First-principles data

Experimentally, Ag (Fm-3m) has a shear modulus of 27 GPa (approximate), a Young's modulus of 79 GPa (fcc), a C11 of 120 GPa (fcc, single crystal, 298 K) and a C12 of 89.7 GPa (single crystal, 293 K, isothermal). When silver (Ag) in Fm-3m is calculated with r²SCAN, the density of states within about 0.2 eV of the Fermi energy is 0.258 states/eV per atom, the mean magnitude of the group velocity on the Fermi surface is 14.71 10⁵ m/s, the Voigt–Reuss–Hill shear modulus is 30.09 GPa, the aggregate Young's modulus Y (VRH) is 82.38 GPa, the elastic tensor component C11 is 126.0 GPa and the elastic tensor component C12 is 94.13 GPa.